Computed values

Q: What does r²SCAN give for triclinic Al1 C4 Hf1 Ta2 (space group P1)?
A: The atomic volume is 11.1 Å^3/atom.

Q: What does HISS give for monoclinic Ge1 S4 Sc6 Sn1 (space group C2/m) (+2% axial strain in the [010] direction)?
A: The calculated band gap is 0.00 eV.